{"formula": "tin-doped 4H-SiC (P6_3mc) containing 3.0×10²¹ cm⁻³ of substitutional Sn_Si (6.25% of that sublattice)", "case": "ordered array of neutral impurities on hexagonal (h) sites, 4 nearest-neighbor C, pure host's r2SCAN lattice, local symmetry 3m, spin-orbit coupling neglected", "xc": "TASK on r2SCAN geometries", "remark": "not checked against measurements; another form is close in energy, and other methods may prefer it", "host-core-aligned shift of the valence band maximum (VBM) with doping [eV]": 0.146, "unfolded spectral weight of the valence band maximum [%]": 74, "Sn-projected weight of the valence-band edge [%]": 11, "host-core-aligned shift of the conduction band minimum (CBM) with doping [eV]": 0.082, "CBM spectral weight [%]": 95, "Sn contribution to the conduction band minimum [%]": 4.6}
{"formula": "Sb-doped InGaZnO4 (R3m, 11.1% of In sites substituted, 1.4×10²¹ cm⁻³)", "case": "periodically doped crystal, Ga and Zn segregated by layer, neutral dopants, cell held at the pristine r2SCAN size and shape, no spin-orbit interaction", "xc": "r2SCAN meta-GGA", "remark": "not checked against measurements", "host-core-aligned shift of the valence band maximum (VBM) with doping [eV]": -0.003, "unfolded spectral weight of the valence band maximum [%]": 99, "Sb-projected weight of the valence-band edge [%]": 0.0}
{"formula": "InGaZnO4 (R3m) with Sb on 11.1% of the Zn sites (1.4×10²¹ cm⁻³)", "case": "crystal with Ga and Zn in separate layers, periodic array of neutral dopants, at the undoped r2SCAN lattice, no spin-orbit coupling", "xc": "r2SCAN meta-GGA", "remark": "not checked against measurements", "host-core-aligned shift of the valence band maximum (VBM) with doping [eV]": -0.157, "unfolded spectral weight of the valence band maximum [%]": 78, "Sb-projected weight of the valence-band edge [%]": 0.3, "host-core-aligned shift of the conduction band minimum (CBM) with doping [eV]": 0.580, "CBM spectral weight [%]": 52, "Sb contribution to the conduction band minimum [%]": 15}
{"formula": "3C-SiC (F-43m) with In on 6.25% of the Si sites (3.0×10²¹ cm⁻³)", "case": "periodic array of neutral dopants, at the undoped r2SCAN lattice, no spin-orbit coupling", "xc": "TASK on r2SCAN geometries", "remark": "not checked against measurements", "host-core-aligned shift of the valence band maximum (VBM) with doping [eV]": 0.262, "unfolded spectral weight of the valence band maximum [%]": 69, "In-projected weight of the valence-band edge [%]": 9.5, "host-core-aligned shift of the conduction band minimum (CBM) with doping [eV]": 0.226, "CBM spectral weight [%]": 93, "In contribution to the conduction band minimum [%]": 6.5}
{"formula": "Sn-doped InGaZnO4 (R3m, 25% of In sites substituted, 3.1×10²¹ cm⁻³)", "case": "periodically doped crystal, Ga and Zn segregated by layer, neutral dopants, cell held at the pristine r2SCAN size and shape, no spin-orbit interaction", "xc": "r2SCAN meta-GGA", "remark": "not checked against measurements", "host-core-aligned shift of the valence band maximum (VBM) with doping [eV]": 0.018, "unfolded spectral weight of the valence band maximum [%]": 99, "Sn-projected weight of the valence-band edge [%]": 0.0, "host-core-aligned shift of the conduction band minimum (CBM) with doping [eV]": -0.281, "CBM spectral weight [%]": 96, "Sn contribution to the conduction band minimum [%]": 8.5}
{"formula": "In-doped 3C-SiC (F-43m) with 3.12% of the C sites substituted (1.5×10²¹ cm⁻³)", "case": "periodic charge-neutral doping, pristine r2SCAN lattice constants, SOC not included", "xc": "LAK on r2SCAN geometries", "remark": "not checked against measurements", "host-core-aligned shift of the valence band maximum (VBM) with doping [eV]": -0.275, "unfolded spectral weight of the valence band maximum [%]": 80, "In-projected weight of the valence-band edge [%]": 1.7, "VBM spin splitting (minority − majority) [eV]": 0.028}
{"formula": "Se-site-doped 2H-MoSe2 (P63/mmc) with an atomic ratio Cl/(Se + Cl) of 2.08% (6.7×10²⁰ cm⁻³)", "case": "layered bulk, neutral dopants in a periodic supercell, undoped r2SCAN+rVV10 lattice parameters, without SOC", "xc": "HSE06 on r2SCAN+rVV10 geometries", "remark": "not checked against measurements; its carriers are neither clearly free nor bound", "host-core-aligned shift of the valence band maximum (VBM) with doping [eV]": -0.030, "unfolded spectral weight of the valence band maximum [%]": 99, "Cl-projected weight of the valence-band edge [%]": 0.2}
{"formula": "Te-doped 3C-SiC (F-43m) with 3.7% of the C sites substituted (1.8×10²¹ cm⁻³)", "case": "periodic charge-neutral doping, pristine r2SCAN lattice constants, SOC not included", "xc": "LAK on r2SCAN geometries", "remark": "not checked against measurements; its carriers just fill a band of the ordered array, and might be free in a random alloy", "host-core-aligned shift of the valence band maximum (VBM) with doping [eV]": 0.224, "unfolded spectral weight of the valence band maximum [%]": 68, "Te-projected weight of the valence-band edge [%]": 22, "host-core-aligned shift of the conduction band minimum (CBM) with doping [eV]": -0.491, "CBM spectral weight [%]": 89, "Te contribution to the conduction band minimum [%]": 4.9}